Calculated properties

We ran PBE+D3(BJ)-ATM on InGaAl2N4 (space group P-6m2) (at 8 GPa) and found that its electron effective mass is 0.19 m_e. We ran RPBE on Hf2Sn3O10 (space group R-3m, No. 166) and found that its electron effective mass is 0.29 m_e. When SbNbF8 (space group Cmmm) is calculated with optB88-vdW (remark: doubtful), the electron effective mass is 1.87 m_e. When ordered Sn0.5Si0.5O2 (space group Cmmm, No. 65) (+2% biaxial strain in (001), no Poisson relaxation) is calculated with SCAN, the electron effective mass is 0.27 m_e. When Ga4Se3S (space group P3m1) (+2% biaxial strain in the (0001) plane, other dimensions held) is calculated with optB86b-vdW, the electron effective mass is 0.11 m_e. We ran GGA-PBE on InGaAlP3 (space group P3m1, No. 156) and found that its electron effective mass is 0.12 m_e. We ran r²SCAN on Al6Sb5As (space group Pm, No. 6) (+1.5% axial strain in the [100] direction) and found that its electron effective mass is 0.17 m_e. When PbCaHf2O6 (space group I-42m, No. 121) is calculated with r²SCAN (remark: doubtful), the electron effective mass is 0.45 m_e. When ScAl5WO12 (space group P1, No. 1) is calculated with GGA-PBEsol, the electron effective mass is 3.06 m_e. We ran GGA-PBEsol on Pd3Nb2Se8 (space group Pbam, No. 55) (under 1.5 GPa pressure) and found that its electron effective mass is 0.51 m_e. When Rb2CsScF6 (space group I4/m, No. 87) is calculated with GGA-PBEsol, the electron effective mass is 0.51 m_e. When gamma-CuI (space group F-43m, No. 216) (-2.25% biaxial strain in (111), no Poisson relaxation) is calculated with PBEsol+D3, the electron effective mass is 0.17 m_e. As measured, unstrained CuI (F-43m) has an electron mass of 0.33 m_e (from emission band temperature shift, exciton-electron collision emission). When MgZnHf2O6 (space group R3) (-1.6% biaxial strain in the (0001) plane) is calculated with GLLB-SC, the electron effective mass is 0.49 m_e. We ran r²SCAN on Sr2AlTaO6 (space group P4/mmm, No. 123) (remark: doubtful) and found that its electron effective mass is 0.43 m_e. We ran GGA-PBEsol on ordered Ga0.25Al0.75P (space group Cc, No. 9) (remark: doubtful) and found that its electron effective mass is 0.33 m_e. We ran PBEsol+D3 on Ga3AlN4 (space group P3m1) and found that its electron effective mass is 0.20 m_e.